formula & symmetry & case & method & surface energy [J/m2] \\
\hline
Ba5Ag2 & C2/c & (110) surface, ending in Ba over BaAg & DFT (r2SCAN) & 0.42 \\
rhombohedral Ba$_7$ZrB$_6$O$_{18}$ & R$\bar{3}$, rhombohedral & (11$\bar{2}$0) surface plane, terminated by a half layer of Ba$_2$O$_2$, with Ba beneath & DFT (r2SCAN) & 0.73 \\
orthorhombic Fe$_3$Sr$_2$O$_3$Se$_2$ & Pbam, orthorhombic & (110) surface plane, terminated by a half layer of Fe, with Se beneath & DFT (r2SCAN) & 0.86 \\
tetragonal Ga$_3$CuAs$_2$Se$_2$ & P$\bar{4}$m2, tetragonal & (114) surface plane, Ga3CuAs2Se2-terminated, with Ga3CuAs2Se2 beneath & DFT (r2SCAN) & 0.56 \\
CaAu4Si2 & Cmmm & (010) surface, ending in 2 Au over Si & DFT (r2SCAN) & 0.74 \\
orthorhombic Cu$_2$Ba$_3$O$_5$ & Immm, orthorhombic & (112) surface plane, terminated by a half layer of BaO, with Cu beneath & DFT (r2SCAN) & 0.75 \\
rhombohedral Ti$_2$P$_3$O$_{12}$ & R$\bar{3}$c, rhombohedral & (01$\bar{1}$2) surface plane, O-terminated, with PO$_2$ beneath & DFT (r2SCAN) & 0.38 \\
monoclinic Al$_2$Au$_4$La$_3$ & C2/m, monoclinic & (001) surface plane, Au-terminated, with Al beneath & DFT (r2SCAN) & 0.90 \\
monoclinic Ti$_5$NaSe$_8$ & C2/m, monoclinic & (100) surface plane, Se-terminated, with Ti beneath & DFT (r2SCAN) & 0.66 \\
tetragonal Rh$_3$VTi$_4$ & I4/mmm, tetragonal & (100) surface plane, Rh3VTi4-terminated, with Rh3VTi4 beneath & DFT (r2SCAN) & 2.32 \\
monoclinic bismuth diselenide & C2/m, monoclinic & (20$\bar{3}$) surface plane, Se-terminated, with Se and Se beneath & r²SCAN+rVV10 & 0.54 \\
Mn2As & P4/nmm & (101) surface, ending in Mn over Mn and As & DFT (r2SCAN) & 1.19 \\
Tl2SnAs2S6 & P-3 & (0001) surface, ending in Tl over 3 S & r²SCAN+rVV10 & 0.20 \\
YWO4 & Cmmm & (131) surface, ending in O over YWO2 & r²SCAN+U & 1.14 \\
monoclinic NH$_4$SnSO$_4$F & P2$_1$/c, monoclinic & (001) surface plane, terminated by HO (out of HO$_2$), with O, NS (out of NHS), H (out of NHS), O, 2 H, F, O (out of HO$_2$), Sn, Sn, HO$_2$, F, O, 2 H, O, NHS, NHS, O, 2 H, O, F, HO$_2$ and Sn beneath & r²SCAN+rVV10 & 0.45 \\
hexagonal aluminium phosphite & P6$_3$/m, hexagonal & (11$\bar{2}$2) surface plane, H-terminated, with 2 O (out of PO$_3$), Al$_2$HPO$_2$ (out of Al$_2$HP$_2$O$_2$), O, P (out of Al$_2$HP$_2$O$_2$), PO (out of PO$_3$), H and 2 O beneath & DFT (r2SCAN) & 0.37 \\
orthorhombic In$_2$Cu$_2$O$_5$ & Pna2$_1$, orthorhombic & (100) surface plane, terminated by a half layer of O, with Cu, In, a half layer of O, O, 2 O, In, Cu, Cu, In, 2 O, O, 2 O, In, Cu, Cu, In, 2 O and O beneath & DFT (r2SCAN) & 1.38 \\
tetragonal In$_6$Y$_{11}$Ge$_4$ & I4/mmm, tetragonal & (101) surface plane, terminated by 2 In, with Y beneath & DFT (r2SCAN) & 1.27 \\
orthorhombic Pt$_2$B & Pnnm, orthorhombic & (100) surface plane, terminated by a half layer of Pt, with B beneath & DFT (r2SCAN) & 1.93 \\
orthorhombic BiNiLa$_2$ & Pnma, orthorhombic & (100) surface plane, Bi-terminated, with La and Ni beneath & r²SCAN+rVV10 & 1.09 \\
CsCuUSe3 & Cmcm & (100) surface, ending in CsCuUSe3 over CsCuUSe3 & r²SCAN+rVV10 & 0.73 \\
CsCl-type MgPd & Pm-3m & (111) surface, ending in half a plane of Pd over Mg & DFT (r2SCAN) & 1.41 \\
Ca5Ga3 & I4/mcm & (110) surface, ending in half a plane of Ca2Ga2 over 2 Ca & DFT (r2SCAN) & 0.87 \\
orthorhombic CoZrSi & Pnma, orthorhombic & (001) surface plane, Zr-terminated, with Si beneath & DFT (r2SCAN) & 2.63 \\